First-principles data

## monoclinic Mo3ReS8 (space group Cm, no. 8), 2D sheet, 1 layer
PBE+D3(BJ) results
energy of formation: -0.77 eV per atom

## zinc-blende AlP (space group F-43m), (110) surface, 5.8 Å film
PW91 results
theoretical band gap: 0.39 eV
measured: bulk AlP (F-43m): band gap 2.5 eV (0 K)